First-principles data

According to DFT (r2SCAN), LaSc(BO3)2 (space group P2_1, No. 4) has a static dielectric constant κ of 17.